Relaxed structures from a DFT study of a regular Al-O bond near the interface of amorphous Al2O3 on β-Ga2O3(-201)

They can include metastable forms and reference structures, such as a clean host or a free molecule. Learned potentials proposed many of the starting structures, and made any amorphous part.

A reaction's end (Al48Ga60H2O162), relaxed in r2SCAN:
272
Lattice="10.5862 0 0 0.3246 10.5813 0 0 0 25.3893" pbc="T T T"
Al 0.451 9.948 0.021
Ga 5.96 8.691 0.171
Ga 9.887 2.283 0.291
Ga 3.667 6.655 0.261
Ga 7.787 0.219 0.368
Ga 1.602 4.295 0.386
O 5.428 6.957 0.826
O 3.31 4.876 0.853
O 7.605 9.127 1.023
O 9.574 0.508 1.133
O 0.964 2.7 1.066
O 0.252 5.494 1.054
O 4.781 9.947 1.121
O 3.915 1.952 1.202
O 6.657 1.474 1.292
O 8.696 3.427 1.295
O 6.128 4.074 1.304
O 8.343 6.227 1.284
O 2.58 7.708 1.285
O 10.475 8.532 1.303
O 1.845 10.456 1.298
Ga 4.306 3.803 2.116
Ga 6.436 5.924 2.094
Ga 2.063 1.625 2.2
Ga 0.999 7.213 2.243
Ga 8.659 8.048 2.183
Ga 3.203 9.299 2.159
Ga 5.064 0.808 2.405
Ga 9.388 5.013 2.483
Ga 7.232 2.919 2.564
Ga 10.818 10.139 2.608
O 2.745 3.213 3.165
O 4.903 5.345 3.189
O 7.092 7.406 3.208
O 3.304 0.418 3.279
O 9.905 6.759 3.293
O 5.48 2.523 3.376
O 7.691 4.641 3.398
O 2.041 6.05 3.425
O 4.25 8.221 3.437
O 1.471 8.863 3.4
O 9.244 9.475 3.445
O 0.617 1.095 3.469
O 10.5 3.934 3.544
O 6.433 10.284 3.532
O 8.332 1.781 3.6
Ga 3.742 6.532 3.98
Ga 5.949 8.572 4.04
Ga 1.637 4.372 4.058
Ga 7.78 0.117 4.157
Ga 10.012 2.276 4.159
Ga 3.183 0.542 5.139
Ga 5.368 2.654 5.225
Ga 7.566 4.782 5.242
Ga 9.757 6.907 5.153
Ga 1.374 8.981 5.239
O 4.874 0.968 5.743
O 9.273 5.227 5.746
O 7.071 3.091 5.766
O 0.852 7.308 5.758
O 3.058 9.457 5.756
O 1.486 4.502 5.929
O 3.651 6.628 5.884
O 5.845 8.728 5.921
O 7.678 0.274 6.001
O 2.052 1.733 5.959
O 9.869 2.406 6.003
O 4.218 3.858 5.956
O 6.407 5.975 5.964
O 8.6 8.074 5.961
O 10.783 10.187 5.98
Ga 0.501 1.148 6.985
Ga 8.102 2.036 7.023
Ga 2.673 3.267 6.973
Ga 10.292 4.157 6.994
Ga 4.847 5.398 6.953
Ga 1.899 6.252 6.963
Ga 7.046 7.504 6.969
Ga 4.088 8.372 6.954
Ga 9.227 9.605 6.989
Ga 6.245 10.493 6.986
O 9.313 0.788 8.008
O 6.542 1.453 8.015
O 0.918 2.913 7.997
O 8.731 3.583 8.02
O 3.1 5.035 7.991
O 0.353 5.673 8.013
O 5.272 7.135 7.984
O 2.526 7.794 7.973
O 7.454 9.241 7.998
O 4.711 9.899 8
O 1.535 0.08 8.22
O 3.715 2.206 8.212
O 5.889 4.332 8.219
O 8.082 6.435 8.222
O 10.264 8.538 8.223
Ga 3.233 0.521 8.763
Ga 5.398 2.657 8.793
Ga 7.575 4.771 8.807
Ga 9.777 6.86 8.793
Ga 1.376 8.976 8.772
Ga 5.172 7.255 9.848
Ga 9.195 0.913 9.864
Ga 0.79 3.047 9.856
Ga 2.98 5.154 9.858
Ga 7.347 9.365 9.858
O 0.306 1.361 10.411
O 2.49 3.472 10.411
O 4.671 5.588 10.44
O 6.862 7.686 10.429
O 9.038 9.811 10.421
O 3.12 0.643 10.625
O 8.037 2.115 10.631
O 10.213 4.242 10.626
O 4.005 8.442 10.614
O 1.254 9.095 10.632
O 6.186 10.575 10.611
O 5.294 2.775 10.657
O 7.471 4.895 10.675
O 1.825 6.341 10.658
O 9.666 6.992 10.66
Ga 1.354 0.28 11.625
Ga 6.482 1.528 11.643
Ga 4.642 9.984 11.618
Ga 3.533 2.409 11.662
Ga 8.667 3.657 11.655
Ga 5.699 4.528 11.708
Ga 0.259 5.765 11.678
Ga 7.891 6.63 11.71
Ga 2.457 7.872 11.652
Ga 10.085 8.735 11.662
O 1.988 1.804 12.643
O 10.709 10.283 12.631
O 4.734 1.168 12.711
O 6.931 3.293 12.735
O 4.131 3.953 12.669
O 6.327 6.062 12.709
O 8.531 8.171 12.667
O 2.877 9.609 12.658
O 7.518 0.448 12.836
O 9.713 2.582 12.833
O 1.296 4.678 12.849
O 9.119 5.411 12.771
O 0.686 7.53 12.774
O 5.68 8.91 12.83
O 3.462 6.846 12.942
Ga 9.219 0.9 13.343
Ga 0.824 2.999 13.388
Ga 2.967 5.15 13.447
Ga 7.366 9.35 13.405
Ga 5.161 7.267 13.46
Al 2.795 9.725 14.424
Al 4.671 1.198 14.513
Al 6.89 3.369 14.531
Al 9.143 5.48 14.593
Al 0.564 7.628 14.584
O 4.451 10.14 14.936
O 6.299 1.748 15
O 1.296 0.228 15.144
O 8.547 3.86 15.077
O 0.194 5.962 15.11
O 2.17 8.222 15.136
O 9.089 0.973 15.182
O 0.743 2.901 15.217
O 5.672 4.518 15.209
O 7.268 9.478 15.248
O 2.886 5.038 15.255
O 8.02 6.662 15.318
O 5.34 7.36 15.308
O 3.528 2.294 15.351
O 9.993 8.739 15.388
Al 6.439 6.056 15.921
Al 1.86 1.698 16.007
Al 7.311 0.658 16.107
Al 4.069 3.882 16.086
Al 9.649 2.716 16.209
Al 5.571 9.037 16.153
Al 10.505 10.339 16.161
Al 1.37 5.141 16.434
Al 8.469 8.276 16.415
Al 2.351 8.29 16.932
O 5.647 0.105 17.055
O 0.119 1.351 17.121
O 7.988 2.236 17.073
O 10.489 4.159 17.178
O 3.955 9.018 17.248
O 8.733 10.18 17.221
O 1.526 6.768 17.333
O 6.76 8.061 17.332
O 2.663 4.157 17.415
O 6.934 5.231 17.4
O 2.61 1.003 17.537
O 1.041 9.419 17.452
O 5.107 3.484 17.657
O 9.32 7.175 17.702
Al 4.094 0.106 17.905
Al 6.983 3.381 18.095
Al 1.085 0.391 18.28
Al 8.216 5.928 18.36
Al 3.823 4.093 18.708
Al 0.347 7.409 18.669
Al 7.83 0.521 18.801
Al 10.243 4.088 18.912
O 8.485 4.245 18.993
Al 6.646 8.269 19.101
O 6.644 1.876 19.165
O 0.18 5.725 19.529
O 4.178 5.552 19.636
O 4.372 0.408 19.655
O 7.489 6.795 19.728
O 2.115 7.862 19.659
O 4.944 8.34 19.702
O 7.575 9.619 19.696
O 9.204 0.647 19.846
O 0.491 2.848 19.847
O 1.215 0.113 19.948
O 10.312 8.527 19.941
O 3.473 2.894 19.951
Al 3.644 7.168 20.094
Al 5.191 2.019 20.222
Al 1.961 3.049 20.81
Al 4.429 9.697 20.815
Al 10.594 1.215 20.867
O 5.739 3.685 20.866
Al 1.251 9.049 20.884
Al 9.08 9.591 20.859
Al 5.048 5.278 21.295
Al 0.426 5.85 21.268
Al 8.057 6.507 21.381
O 1.72 4.648 21.663
O 9.353 5.261 21.798
O 4.181 6.848 21.773
O 2.943 9.405 21.8
O 1.641 1.793 21.943
O 10.631 10.197 21.904
O 5.368 1.438 21.953
O 0.929 7.331 22.049
O 8.632 8.05 21.958
O 6.492 6.143 22.125
O 5.591 9.29 22.081
O 9.609 2.146 22.166
O 7.847 0.02 22.264
Al 6.198 0.056 22.73
Al 5.608 3.073 22.673
Al 9.148 3.698 22.773
O 4.341 4.399 22.751
O 7.335 3.739 22.924
H 7.106 4.701 22.881
Al 5.507 7.628 22.851
Al 9.306 0.623 23.181
Al 2.689 4.73 23.183
Al 3.108 9.404 23.6
Al 1.787 1.698 23.673
Al 8.62 8.254 23.725
Al 0.922 7.322 23.801
O 6.899 7.967 24.023
O 3.142 0.551 24.103
O 2.148 3.368 24.158
O 2.165 6.082 24.232
O 4.268 8.137 24.193
O 0.274 0.995 24.324
O 9.943 4.046 24.331
O 9.787 6.959 24.271
O 1.514 8.923 24.282
O 5.529 2.568 24.402
O 9.396 9.738 24.377
O 6.257 10.566 24.495
O 8.278 1.783 24.615
H 7.669 4.82 24.866
Al 4.609 1.119 25.105
Al 7.016 3.145 25.313
Al 9.281 5.491 25.253

A reaction's end (Al48Ga60H2O162), relaxed in HSE06:
272
Lattice="10.5862 0 0 0.3246 10.5813 0 0 0 25.3893" pbc="T T T"
Al 0.463 9.94 0.029
Ga 5.979 8.71 0.135
Ga 3.691 6.688 0.235
Ga 9.877 2.274 0.346
Ga 7.847 0.161 0.433
Ga 1.692 4.261 0.424
O 3.377 4.882 0.823
O 5.437 7.031 0.891
O 7.613 9.098 1.038
O 0.99 2.692 1.07
O 0.392 5.526 1.069
O 4.759 9.98 1.109
O 9.601 0.484 1.175
O 3.881 1.927 1.238
O 6.206 4.026 1.157
O 8.387 6.149 1.177
O 6.65 1.447 1.256
O 2.608 7.71 1.298
O 10.489 8.508 1.322
O 1.847 10.44 1.321
O 8.826 3.399 1.427
Ga 4.341 3.782 2.083
Ga 6.463 5.917 2.064
Ga 2.074 1.624 2.227
Ga 8.697 8.048 2.196
Ga 3.215 9.294 2.172
Ga 1.039 7.206 2.255
Ga 5.064 0.814 2.419
Ga 7.27 2.918 2.472
Ga 9.385 4.962 2.482
Ga 10.849 10.13 2.63
O 4.937 5.326 3.133
O 2.762 3.233 3.154
O 7.137 7.389 3.183
O 3.314 0.406 3.302
O 5.506 2.541 3.335
O 9.899 6.731 3.267
O 7.663 4.659 3.363
O 2.077 6.046 3.434
O 4.286 8.209 3.436
O 1.485 8.851 3.418
O 0.622 1.103 3.478
O 9.258 9.478 3.451
O 6.455 10.275 3.51
O 8.322 1.786 3.601
O 10.524 3.946 3.578
Ga 3.785 6.515 3.964
Ga 5.987 8.559 4.022
Ga 1.662 4.373 4.072
Ga 7.792 0.123 4.159
Ga 10.005 2.283 4.151
Ga 9.762 6.89 5.141
Ga 3.199 0.53 5.161
Ga 5.385 2.656 5.196
Ga 7.566 4.777 5.216
Ga 1.387 8.963 5.259
O 4.901 0.968 5.715
O 9.271 5.215 5.727
O 0.858 7.286 5.742
O 7.08 3.091 5.75
O 3.073 9.442 5.755
O 1.505 4.494 5.938
O 3.676 6.612 5.871
O 5.871 8.718 5.905
O 7.692 0.266 6
O 2.071 1.719 5.978
O 9.878 2.397 6
O 4.235 3.845 5.956
O 6.419 5.966 5.963
O 8.62 8.061 5.964
O 10.802 10.172 5.997
Ga 4.104 8.361 6.948
Ga 0.509 1.144 6.992
Ga 8.11 2.037 7.018
Ga 2.686 3.26 6.98
Ga 10.294 4.151 6.991
Ga 4.858 5.391 6.951
Ga 1.906 6.24 6.962
Ga 7.059 7.499 6.966
Ga 9.238 9.598 6.994
Ga 6.26 10.493 6.979
O 9.318 0.789 8.01
O 6.546 1.459 8
O 0.92 2.912 7.999
O 8.731 3.586 8.008
O 3.109 5.034 7.993
O 0.349 5.673 7.998
O 5.28 7.136 7.982
O 2.528 7.793 7.952
O 7.462 9.241 7.997
O 4.716 9.906 7.976
O 1.547 0.072 8.225
O 3.728 2.198 8.216
O 5.898 4.328 8.22
O 8.09 6.432 8.223
O 10.277 8.531 8.226
Ga 3.243 0.515 8.767
Ga 5.407 2.655 8.795
Ga 7.58 4.771 8.808
Ga 9.783 6.857 8.796
Ga 1.387 8.97 8.777
Ga 9.204 0.91 9.868
Ga 0.797 3.043 9.86
Ga 2.989 5.151 9.865
Ga 5.18 7.253 9.85
Ga 7.356 9.363 9.861
O 0.315 1.357 10.407
O 2.498 3.469 10.405
O 4.681 5.586 10.434
O 6.87 7.685 10.423
O 9.046 9.808 10.415
O 3.13 0.635 10.627
O 8.047 2.108 10.641
O 10.225 4.234 10.639
O 4.016 8.435 10.628
O 1.266 9.088 10.636
O 6.196 10.568 10.62
O 5.303 2.769 10.658
O 7.481 4.891 10.675
O 1.838 6.335 10.674
O 9.678 6.989 10.662
Ga 1.359 0.279 11.63
Ga 6.487 1.526 11.65
Ga 4.648 9.983 11.628
Ga 3.537 2.41 11.666
Ga 8.672 3.655 11.66
Ga 5.704 4.529 11.713
Ga 0.264 5.764 11.687
Ga 7.896 6.631 11.713
Ga 2.462 7.872 11.666
Ga 10.09 8.735 11.668
O 1.986 1.813 12.632
O 10.706 10.291 12.621
O 4.734 1.172 12.717
O 6.932 3.298 12.739
O 4.127 3.962 12.659
O 6.325 6.071 12.699
O 8.527 8.18 12.658
O 2.877 9.61 12.669
O 7.523 0.447 12.842
O 9.716 2.58 12.837
O 9.123 5.418 12.772
O 0.685 7.538 12.788
O 5.685 8.913 12.839
O 1.3 4.679 12.858
O 3.466 6.846 12.956
Ga 9.22 0.902 13.351
Ga 0.824 3.001 13.393
Ga 7.369 9.354 13.417
Ga 2.968 5.151 13.457
Ga 5.165 7.272 13.465
Al 2.793 9.727 14.438
Al 4.669 1.202 14.522
Al 6.891 3.374 14.538
Al 9.144 5.492 14.595
Al 0.56 7.641 14.602
O 4.448 10.146 14.94
O 6.297 1.753 14.997
O 1.297 0.238 15.147
O 8.55 3.873 15.068
O 0.192 5.973 15.116
O 9.089 0.974 15.187
O 0.739 2.901 15.219
O 5.671 4.523 15.211
O 2.161 8.234 15.16
O 2.881 5.037 15.264
O 8.019 6.672 15.316
O 5.347 7.368 15.309
O 7.269 9.486 15.257
O 3.527 2.299 15.362
O 9.987 8.754 15.403
Al 6.441 6.063 15.917
Al 1.855 1.704 16.011
Al 7.309 0.672 16.116
Al 4.063 3.89 16.1
Al 9.645 2.727 16.207
Al 5.568 9.047 16.164
Al 10.504 10.352 16.172
Al 1.366 5.154 16.447
Al 8.459 8.291 16.427
O 7.973 2.262 17.046
Al 2.336 8.307 16.963
O 5.637 0.118 17.053
O 0.11 1.366 17.124
O 10.489 4.167 17.182
O 8.715 10.204 17.24
O 1.504 6.78 17.347
O 6.75 8.075 17.339
O 3.948 9.034 17.255
O 2.658 4.173 17.427
O 6.931 5.243 17.39
O 2.602 1.02 17.547
O 1.038 9.452 17.454
O 5.096 3.511 17.664
O 9.31 7.187 17.7
Al 4.088 0.122 17.908
Al 6.976 3.393 18.078
Al 1.075 0.419 18.287
Al 8.213 5.934 18.354
Al 3.812 4.101 18.723
Al 0.323 7.41 18.689
Al 7.786 0.511 18.823
Al 10.214 4.092 18.911
O 8.463 4.242 18.968
O 6.621 1.89 19.146
Al 6.622 8.252 19.112
O 10.685 5.736 19.552
O 2.099 7.888 19.634
O 4.362 0.414 19.659
O 4.165 5.546 19.663
O 7.487 6.794 19.712
O 4.919 8.311 19.723
O 7.537 9.613 19.713
O 9.127 0.668 19.903
O 0.453 2.857 19.854
O 10.297 8.57 19.925
O 1.153 0.161 19.956
O 3.477 2.917 19.988
Al 3.598 7.155 20.133
Al 5.211 2.037 20.258
Al 1.931 3.052 20.813
Al 1.224 9.09 20.846
Al 4.411 9.689 20.797
Al 10.516 1.26 20.905
O 5.817 3.685 20.948
Al 9.053 9.589 20.871
Al 5.022 5.261 21.316
Al 0.307 5.811 21.3
Al 7.98 6.484 21.386
O 1.639 4.645 21.652
O 9.226 5.224 21.835
O 4.072 6.816 21.818
O 2.91 9.406 21.768
O 8.635 8.016 21.927
O 10.592 10.226 21.923
O 5.399 1.435 21.955
O 1.559 1.816 21.954
O 6.395 6.223 22.04
O 0.89 7.305 22.005
O 5.526 9.284 22.097
O 9.483 2.195 22.242
O 8.136 10.517 22.339
Al 6.148 0.036 22.749
Al 5.596 3.087 22.733
O 4.237 4.322 22.686
Al 5.468 7.605 22.838
Al 8.874 3.722 22.899
Al 2.624 4.752 23.144
Al 9.258 0.634 23.218
O 7.171 3.669 23.473
Al 3.097 9.397 23.559
Al 1.728 1.716 23.676
Al 0.967 7.358 23.735
Al 8.615 8.295 23.672
O 6.907 7.945 24.003
O 3.041 0.522 24.102
O 2.045 3.408 24.143
H 5.225 5.405 24.126
O 2.177 6.112 24.21
O 9.852 7.041 24.245
O 4.252 8.142 24.203
O 1.519 8.94 24.266
O 0.232 1.024 24.36
O 5.255 2.401 24.394
O 9.72 4.15 24.414
O 9.412 9.724 24.412
O 6.176 10.486 24.501
H 5.645 5.813 24.594
O 8.257 1.674 24.686
Al 6.798 2.863 25.14
Al 4.473 0.962 25.15
Al 9.572 5.661 25.305

A reaction's end (Al48Ga60H2O162), relaxed in HSE06:
272
Lattice="10.5862 0 0 0.3246 10.5813 0 0 0 25.3893" pbc="T T T"
Al 6.891 2.987 0.043
Al 0.46 9.958 0.016
Ga 5.944 8.685 0.13
Ga 3.652 6.648 0.244
Ga 9.838 2.265 0.341
Ga 7.795 0.185 0.367
Ga 1.65 4.25 0.416
O 5.419 6.935 0.792
O 3.326 4.863 0.86
O 0.338 5.499 1.044
O 7.593 9.108 1.009
O 9.571 0.481 1.149
O 0.949 2.68 1.057
O 4.774 9.929 1.134
O 3.901 1.927 1.212
O 8.376 6.161 1.194
O 6.648 1.474 1.292
O 2.583 7.695 1.295
O 10.471 8.51 1.308
O 1.836 10.439 1.311
O 8.699 3.384 1.391
O 6.08 4.024 1.405
Ga 6.374 5.898 2.087
Ga 2.041 1.599 2.209
Ga 4.281 3.788 2.16
Ga 1.001 7.203 2.25
Ga 8.654 8.028 2.161
Ga 3.204 9.283 2.152
Ga 5.04 0.785 2.41
Ga 9.336 4.965 2.473
Ga 7.212 2.909 2.637
Ga 10.806 10.111 2.613
O 7.075 7.379 3.149
O 2.71 3.206 3.158
O 4.866 5.346 3.21
O 3.286 0.403 3.29
O 9.872 6.725 3.269
O 5.46 2.477 3.416
O 7.664 4.645 3.424
O 2.022 6.04 3.44
O 4.243 8.206 3.443
O 1.452 8.844 3.41
O 9.224 9.45 3.437
O 0.593 1.081 3.465
O 10.481 3.923 3.549
O 6.428 10.258 3.524
O 8.314 1.753 3.635
Ga 3.715 6.533 4
Ga 5.948 8.545 4.027
Ga 1.611 4.365 4.067
Ga 7.768 0.085 4.17
Ga 9.997 2.262 4.165
Ga 9.746 6.884 5.138
Ga 3.176 0.517 5.152
Ga 1.362 8.96 5.25
Ga 5.36 2.623 5.262
Ga 7.559 4.767 5.269
O 9.268 5.211 5.748
O 4.866 0.935 5.754
O 7.066 3.072 5.774
O 0.838 7.285 5.75
O 3.047 9.433 5.757
O 1.482 4.484 5.935
O 3.639 6.611 5.898
O 5.845 8.698 5.912
O 7.672 0.247 6.01
O 2.051 1.71 5.974
O 9.867 2.389 6.01
O 4.216 3.835 5.981
O 6.399 5.955 5.986
O 8.597 8.049 5.964
O 10.779 10.167 5.994
Ga 0.495 1.133 6.994
Ga 8.098 2.019 7.034
Ga 2.664 3.251 6.985
Ga 10.285 4.143 7.003
Ga 4.835 5.383 6.97
Ga 1.886 6.239 6.973
Ga 7.039 7.489 6.975
Ga 4.079 8.354 6.961
Ga 9.22 9.584 6.995
Ga 6.241 10.47 6.995
O 9.305 0.778 8.015
O 6.529 1.443 8.01
O 0.911 2.904 8.004
O 8.718 3.576 8.015
O 3.089 5.026 8.002
O 0.339 5.664 8.011
O 5.261 7.125 7.993
O 2.508 7.787 7.968
O 7.446 9.225 8.005
O 4.699 9.884 7.996
O 1.531 0.066 8.226
O 3.712 2.188 8.221
O 5.885 4.315 8.229
O 8.076 6.421 8.228
O 10.258 8.524 8.228
Ga 3.229 0.505 8.769
Ga 5.392 2.643 8.802
Ga 7.567 4.76 8.816
Ga 9.768 6.849 8.8
Ga 1.367 8.966 8.781
Ga 9.197 0.904 9.874
Ga 0.793 3.038 9.866
Ga 2.982 5.145 9.871
Ga 5.173 7.245 9.859
Ga 7.35 9.354 9.869
O 0.309 1.351 10.409
O 2.493 3.462 10.411
O 4.675 5.578 10.44
O 6.864 7.676 10.429
O 9.041 9.801 10.419
O 3.126 0.629 10.629
O 8.041 2.104 10.643
O 10.219 4.23 10.639
O 4.011 8.43 10.632
O 1.258 9.084 10.638
O 6.192 10.562 10.624
O 5.298 2.762 10.663
O 7.476 4.885 10.681
O 1.833 6.33 10.677
O 9.672 6.983 10.664
Ga 1.356 0.274 11.63
Ga 4.644 9.977 11.629
Ga 6.483 1.521 11.653
Ga 3.536 2.403 11.669
Ga 8.668 3.65 11.662
Ga 5.702 4.524 11.718
Ga 0.26 5.759 11.687
Ga 7.893 6.625 11.718
Ga 2.458 7.867 11.666
Ga 10.088 8.73 11.67
O 1.985 1.805 12.633
O 10.704 10.287 12.622
O 4.736 1.168 12.719
O 6.934 3.295 12.742
O 4.127 3.954 12.661
O 6.324 6.065 12.704
O 8.526 8.174 12.659
O 2.879 9.608 12.665
O 7.522 0.444 12.842
O 9.715 2.576 12.834
O 9.124 5.415 12.774
O 0.687 7.536 12.785
O 5.684 8.907 12.84
O 1.298 4.673 12.854
O 3.467 6.841 12.954
Ga 9.22 0.899 13.349
Ga 0.823 2.996 13.388
Ga 7.367 9.35 13.413
Ga 2.967 5.146 13.451
Ga 5.164 7.267 13.469
Al 2.803 9.731 14.43
Al 4.68 1.204 14.524
Al 6.9 3.376 14.541
Al 9.156 5.49 14.597
Al 0.572 7.64 14.597
O 4.457 10.147 14.937
O 6.308 1.755 15
O 1.303 0.232 15.142
O 8.56 3.872 15.072
O 0.204 5.973 15.112
O 2.176 8.235 15.144
O 9.095 0.976 15.184
O 0.745 2.89 15.211
O 5.682 4.525 15.215
O 2.89 5.032 15.255
O 8.031 6.67 15.316
O 5.358 7.366 15.312
O 7.279 9.484 15.253
O 3.537 2.3 15.361
O 9.998 8.753 15.393
Al 6.453 6.062 15.92
Al 1.865 1.699 16.002
Al 7.32 0.673 16.114
Al 4.075 3.89 16.104
Al 9.661 2.726 16.207
Al 5.585 9.046 16.16
Al 10.508 10.351 16.166
Al 1.391 5.16 16.443
Al 8.472 8.291 16.417
Al 2.36 8.311 16.942
O 5.652 0.118 17.046
O 0.124 1.359 17.118
O 7.994 2.26 17.058
O 10.517 4.165 17.169
O 3.967 9.032 17.247
O 8.735 10.202 17.228
O 1.532 6.791 17.325
O 6.771 8.078 17.336
O 2.692 4.197 17.426
O 6.948 5.246 17.396
O 2.613 1.009 17.529
O 1.045 9.436 17.451
O 5.12 3.509 17.666
O 9.332 7.194 17.691
Al 4.102 0.121 17.896
Al 6.997 3.4 18.091
Al 1.092 0.406 18.275
Al 8.231 5.947 18.349
Al 3.847 4.129 18.726
Al 0.354 7.436 18.655
Al 7.828 0.53 18.812
Al 10.258 4.114 18.901
O 8.504 4.265 18.97
Al 6.659 8.275 19.108
O 6.655 1.893 19.154
O 0.2 5.751 19.506
O 4.379 0.435 19.64
O 4.181 5.591 19.643
O 2.132 7.91 19.628
O 7.518 6.812 19.711
O 4.957 8.356 19.712
O 7.581 9.63 19.702
O 1.205 0.15 19.942
O 9.192 0.664 19.866
O 0.483 2.876 19.851
O 3.464 2.917 19.945
O 10.328 8.556 19.927
Al 3.64 7.199 20.107
Al 5.198 2.053 20.212
Al 1.958 3.075 20.804
O 5.725 3.721 20.83
Al 4.44 9.726 20.798
Al 10.587 1.241 20.872
Al 1.262 9.083 20.858
Al 9.091 9.601 20.857
Al 0.43 5.882 21.243
Al 5.054 5.318 21.303
Al 8.037 6.505 21.379
O 1.717 4.675 21.654
O 9.369 5.294 21.76
O 4.122 6.873 21.792
O 2.95 9.442 21.778
O 5.402 1.476 21.936
O 1.636 1.823 21.939
O 8.658 8.049 21.933
O 10.635 10.218 21.905
O 6.442 6.261 22.049
O 0.962 7.359 22.012
O 5.58 9.339 22.08
O 9.62 2.17 22.186
O 7.853 0.006 22.296
Al 6.197 0.093 22.733
Al 5.647 3.122 22.65
Al 9.114 3.742 22.719
O 4.346 4.413 22.744
Al 5.507 7.663 22.816
O 7.344 3.746 22.85
Al 9.309 0.644 23.188
Al 2.701 4.768 23.159
Al 3.134 9.443 23.572
Al 1.758 1.732 23.666
Al 8.633 8.297 23.681
H 7.279 4.233 23.765
Al 0.988 7.377 23.751
O 6.919 7.988 23.998
O 3.115 0.585 24.094
O 2.095 3.419 24.139
O 2.225 6.139 24.209
O 9.86 7.035 24.242
O 4.296 8.192 24.188
O 0.262 1.021 24.339
O 9.789 4.147 24.324
O 1.548 8.964 24.271
O 5.479 2.547 24.386
O 9.415 9.747 24.384
O 6.23 10.568 24.498
O 8.262 1.75 24.663
H 7.323 4.529 24.902
Al 4.571 1.113 25.089
Al 9.501 5.621 25.268
